compound; space group; case; functional; remark; result
bixbyite In₂O₃; -; Cu-on-In substitution (CuIn), charge -1, spin 1/2, on the In site with 6 O at a mean 2.19 Å, about C2 symmetry, nucleus: O with 3 In at 2.13 to 2.18 Å and 1 Cu at 2.17 Å, 2.17 Å from the atom with the most spin, mean of 2 alike; DFT-HSE06; -; "¹⁷O hyperfine coupling (Axx + Ayy + Azz)/3 -24.8 MHz; b(¹⁷O) in A∥ = a + 2b -8.68 MHz; ¹⁷O quadrupole coupling constant 1.30 MHz; quadrupolar asymmetry parameter ηQ 0.48; Voronoi atomic spin population ρ 0.047 electrons; spin-up minus spin-down s occupation in the atom's PAW sphere 0.003 electrons"
monoclinic HfO₂; -; Si-vacancy pair (SiHf–VHf), charge -3, spin 1/2, about C1 symmetry, nucleus: O with 3 Hf at 2.05 to 2.15 Å, 2.56 Å from the atom with the most spin; r2SCAN on HSE06 geometries; in a test radical the isotropic part was over 25% off the all-electron value; "¹⁷O hyperfine coupling (Axx + Ayy + Azz)/3 -19.1 MHz; b(¹⁷O) in A∥ = a + 2b -14.8 MHz"
α-quartz SiO₂; P3₂21, No. 154; As-P pair (AsSi–PSi), charge -1, spin 1/2, about C1 symmetry, nucleus: O with 1 Si at 1.59 Å and 1 As at 1.82 Å, 1.82 Å from the atom with the most spin; r2SCAN on HSE06 geometries; "this charge is never the stable one; in a test radical the isotropic part was over 25% off the all-electron value"; "¹⁷O hyperfine coupling (Axx + Ayy + Azz)/3 -16.6 MHz; b(¹⁷O) in A∥ = a + 2b -6.97 MHz"
monoclinic ZrO2; P21/c; interstitial N, charge +2, spin 1/2, about C1 symmetry, nucleus: O with 1 N at 1.36 Å and 3 Zr at 2.26 to 2.44 Å, 1.36 Å from the atom with the most spin; PBEsol on HSE06 geometries; -; "¹⁷O hyperfine coupling (Axx + Ayy + Azz)/3 -6.49 MHz; b(¹⁷O) in A∥ = a + 2b -22.7 MHz; ¹⁷O quadrupole coupling constant -11.0 MHz; Voronoi atomic spin population ρ 0.128 electrons"
cubic Y₂O₃; Ia3̄, No. 206; H interstitial (Hᵢ), charge 0, spin 1/2, about C3 symmetry, nucleus: O with 4 Y at 2.26 to 2.32 Å and 1 H at 2.44 Å, 2.44 Å from the atom with the most spin, mean of 3 alike; PBEsol on HSE06 geometries; this charge is never the stable one; "¹⁷O hyperfine coupling (Axx + Ayy + Azz)/3 -14.3 MHz; b(¹⁷O) in A∥ = a + 2b -12.7 MHz; ¹⁷O quadrupole coupling constant -1.09 MHz; Voronoi atomic spin population ρ 0.080 electrons"
α-Al2O3; R-3c; C on O's site next to N on O's site, charge 0, spin 1/2, about C1 symmetry, nucleus: O with 3 Al at 1.79 to 1.86 Å, 2.56 Å from the atom with the most spin; DFT-HSE06; -; "¹⁷O hyperfine coupling (Axx + Ayy + Azz)/3 -14.3 MHz; b(¹⁷O) in A∥ = a + 2b -6.83 MHz; ¹⁷O quadrupole coupling constant 1.96 MHz; quadrupolar asymmetry parameter ηQ 0.46; Voronoi atomic spin population ρ 0.042 electrons; spin-up minus spin-down s occupation in the atom's PAW sphere 0.002 electrons"
ZrSiO₄; I4₁/amd, No. 141; N-on-O substitution (NO), charge 0, spin 1/2, about Cs symmetry, nucleus: O with 1 Si at 1.62 Å and 2 Zr at 2.13 to 2.27 Å, 2.81 Å from the atom with the most spin, mean of 2 alike; DFT-HSE06; -; "¹⁷O hyperfine coupling (Axx + Ayy + Azz)/3 -2.35 MHz; b(¹⁷O) in A∥ = a + 2b -2.66 MHz; Voronoi atomic spin population ρ 0.013 electrons; p contribution to the site's PAW-sphere spin magnetisation 0.011 electrons"
sinoite (Si₂N₂O); -; Al-vacancy pair (AlSi–VN), charge -1, spin 1/2, about C1 symmetry, nucleus: O with 2 Si at 1.62 to 1.65 Å, 3.69 Å from the atom with the most spin; DFT-HSE06; -; "¹⁷O hyperfine coupling (Axx + Ayy + Azz)/3 -35.7 MHz; b(¹⁷O) in A∥ = a + 2b -2.92 MHz; ¹⁷O quadrupole coupling constant -5.52 MHz; quadrupolar asymmetry parameter ηQ 0.15; Voronoi atomic spin population ρ 0.021 electrons; spin-up minus spin-down s occupation in the atom's PAW sphere 0.004 electrons"
beta-Ga2O3; C2/m; N on O's site, charge 0, spin 1/2, on the O site with 3 Ga at a mean 1.87 Å, about Cs symmetry, nucleus: O with 3 Ga at 1.85 to 1.96 Å, 2.68 Å from the atom with the most spin; DFT-HSE06; -; "¹⁷O hyperfine coupling (Axx + Ayy + Azz)/3 -19.9 MHz; b(¹⁷O) in A∥ = a + 2b -8.89 MHz; ¹⁷O quadrupole coupling constant 5.67 MHz; quadrupolar asymmetry parameter ηQ 0.05; Voronoi atomic spin population ρ 0.050 electrons; spin-up minus spin-down s occupation in the atom's PAW sphere 0.003 electrons"
InGaZnO₄; P2/m, No. 10; Al-N pair (AlZn–NO), Ga and Zn ordered in rows, charge +1, spin 1/2, on the O site with 2 Ga and 2 Zn at a mean 2.03 Å, about Cs symmetry, nucleus: O with 1 Al at 1.84 Å and 3 In at 2.22 to 2.23 Å, 2.7 Å from the atom with the most spin; PBEsol on HSE06 geometries; -; "¹⁷O hyperfine coupling (Axx + Ayy + Azz)/3 -6.54 MHz; b(¹⁷O) in A∥ = a + 2b -7.86 MHz; ¹⁷O quadrupole coupling constant 0.26 MHz; Voronoi atomic spin population ρ 0.047 electrons"
wurtzite ZnO; P6₃mc, No. 186; F-vacancy pair (FO–VZn), charge +1, spin 1, about Cs symmetry, nucleus: O with 3 Zn at 1.90 Å, 3.43 Å from the atom with the most spin; r2SCAN on HSE06 geometries; in a test radical the isotropic part was over 25% off the all-electron value; "¹⁷O hyperfine coupling (Axx + Ayy + Azz)/3 -10.7 MHz; b(¹⁷O) in A∥ = a + 2b -9.38 MHz"
rutile SnO2; P42/mnm; Fe on Sn's site, charge 0, spin 2, about D2h symmetry, nucleus: O with 3 Sn at 2.05 to 2.07 Å, 3.79 Å from the atom with the most spin, mean of 4 alike; DFT-HSE06; -; "¹⁷O hyperfine coupling (Axx + Ayy + Azz)/3 -0.80 MHz; b(¹⁷O) in A∥ = a + 2b -0.30 MHz; ¹⁷O quadrupole coupling constant 6.56 MHz; quadrupolar asymmetry parameter ηQ 0.20; Voronoi atomic spin population ρ 0.005 electrons; p contribution to the site's PAW-sphere spin magnetisation 0.004 electrons"
anatase (TiO₂); -; Al-on-Ti substitution (AlTi), charge 0, spin 1/2, about Cs symmetry, nucleus: O with 1 Al at 1.94 Å and 2 Ti at 2.07 to 2.28 Å, with the most spin; DD-PBE0 on HSE06 geometries; a lower, rearranged state exists; "¹⁷O hyperfine coupling (Axx + Ayy + Azz)/3 -42.9 MHz; b(¹⁷O) in A∥ = a + 2b -124 MHz; ¹⁷O quadrupole coupling constant -13.6 MHz; Voronoi atomic spin population ρ 0.838 electrons"
wurtzite AlN; P63mc; O on N's site next to a vacancy of Al, charge +1, spin 3/2, about Cs symmetry, nucleus: O with 3 Al at 1.83 to 1.84 Å, part of the defect, 3.49 Å from the atom with the most spin; PBEsol on HSE06 geometries; "a state with opposed spins is lower; the ground state is unsure"; "¹⁷O hyperfine coupling (Axx + Ayy + Azz)/3 -0.67 MHz; b(¹⁷O) in A∥ = a + 2b -1.02 MHz; ¹⁷O quadrupole coupling constant 2.67 MHz; Voronoi atomic spin population ρ 0.021 electrons"
periclase (MgO); -; magnesium divacancy (VMg–VMg), charge -2, spin 1, about D2h symmetry, nucleus: O with 5 Mg at 2.01 to 2.06 Å, 3.16 Å from the atom with the most spin, mean of 4 alike; r2SCAN on HSE06 geometries; in a test radical the isotropic part was over 25% off the all-electron value; "¹⁷O hyperfine coupling (Axx + Ayy + Azz)/3 -3.56 MHz; b(¹⁷O) in A∥ = a + 2b -3.50 MHz"
tetragonal GeO₂; -; N-on-O substitution (NO), charge 0, spin 1/2, about C2v symmetry, nucleus: O with 3 Ge at 1.86 to 1.91 Å, 2.89 Å from the atom with the most spin, mean of 2 alike; DFT-HSE06; -; "¹⁷O hyperfine coupling (Axx + Ayy + Azz)/3 2.63 MHz; b(¹⁷O) in A∥ = a + 2b 0.25 MHz; ¹⁷O quadrupole coupling constant 7.85 MHz; quadrupolar asymmetry parameter ηQ 0.17; Voronoi atomic spin population ρ -0.003 electrons; p contribution to the site's PAW-sphere spin magnetisation -0.003 electrons"